Simulation summary

gaseous ZrH(vinyl)3 (name: hydridotrivinylzirconium) was studied in ωB97X-D3(BJ), where its distance from central Zr to ligand H equals 1.890 Å, its distance from central Zr to ligand C equals 2.174 Å, its C–Zr–C valence angle equals 102 ° and its θ_C-Zr-H equals 116 °.